Within rVV10, ThOHBr (R-3m) is found to have an energy of formation of -2.43 eV per atom.
Within PBEsol, BiScKCsTe4 (P2/m) is found to have an energy of formation of -0.92 eV per atom.
GaTlS2 (I4/mcm) was studied in r2SCAN, where its energy of formation equals -0.71 eV per atom.
ScNaGeO4 (I-4) was studied in PBEsol, where its energy of formation equals -2.33 eV per atom.
SnIrCuS4 (Imma) was studied in r2SCAN, where its energy of formation equals -0.57 eV per atom.
Ca4ClF7 (Pm) was studied in r2SCAN, where its energy of formation equals -3.95 eV per atom.
Within vdW-DF-cx, AlZnSiN3 (P2_1) (remark: doubtful: it includes the strain energy of another functional's geometry) is found to have an energy of formation of -1.14 eV per atom.
Within HSE06, Sn2Pb2CdTe5 (Imm2) is found to have an energy of formation of -0.37 eV per atom.
Within optB86b-vdW, Ru4WSc3 (P4/mmm) is found to have an energy of formation of -0.44 eV per atom.
In2SbAs (P-4m2) was studied in PBEsol, where its energy of formation equals -0.11 eV per atom.
AlZnRhIr (F-43m) was studied in r2SCAN+rVV10+SOC, where its energy of formation equals -0.74 eV per atom.
Y4Te3Se2S2 (C2) was studied in LDA (remark: doubtful: it includes the strain energy of another functional's geometry), where its energy of formation equals -1.68 eV per atom.
BiSbSTe2 (C2/m) was studied in r2SCAN+D3(BJ), where its energy of formation equals -0.24 eV per atom.
TiAsPS6 (R3) was studied in PET-OMAD-S+D3(BJ) (machine-learned potential), where its energy of formation equals -0.55 eV per atom.
Hg3ZnSe2Te2 (Cmm2) was studied in r2SCAN, where its energy of formation equals -0.32 eV per atom.
PdAuPtSn2 (P3m1) was studied in PET-OMat-S (machine-learned potential), where its energy of formation equals -0.37 eV per atom.
Within PBEsol, AlGaIn2As4 (I-42m) is found to have an energy of formation of -0.27 eV per atom.
Within PET-OMat-S (machine-learned potential), Ba3Na3AsSb2 (P-62m) is found to have an energy of formation of -0.84 eV per atom.
Within PBEsol, GaZnMg2Sr (I4mm) is found to have an energy of formation of -0.25 eV per atom.
Within r2SCAN, Cu2STe (P-4m2) is found to have an energy of formation of -0.20 eV per atom.
Within r2SCAN, RhIrBaP2 (I-4m2) is found to have an energy of formation of -1.05 eV per atom.
Ag2In (Immm) was studied in PBEsol+D3(BJ) (remark: doubtful: it includes the strain energy of another functional's geometry), where its energy of formation equals -0.04 eV per atom.
Within r2SCAN, Zn3CdO4 (R3m) is found to have an energy of formation of -1.47 eV per atom.
Within SevenNet-0 (machine-learned potential), Sn3CoRe2 (Cmmm) is found to have an energy of formation of 0.19 eV per atom.
Within r2SCAN, Cu2ZnSrAs2 (P-3m1) is found to have an energy of formation of -0.49 eV per atom.
Within r2SCAN, Bi2LuK3O8 (P-3m1) is found to have an energy of formation of -1.68 eV per atom.
Within r2SCAN+SOC, Bi3Cd2Ba4As (Cm) is found to have an energy of formation of -0.99 eV per atom.
TiSi5C6 (P3m1) was studied in PBEsol, where its energy of formation equals -0.20 eV per atom.
Within PBEsol, SnCa2GeSe4 (P2/m) is found to have an energy of formation of -1.13 eV per atom.
V2MgTe4 (C2/m) was studied in r2SCAN, where its energy of formation equals -0.69 eV per atom.
SnCu2BaS2Se2 (C2) was studied in LDA (remark: doubtful: it includes the strain energy of another functional's geometry), where its energy of formation equals -0.78 eV per atom.
HgMn3SeTe3 (P3m1) was studied in HSE06 (remark: not the ground state), where its energy of formation equals -0.66 eV per atom.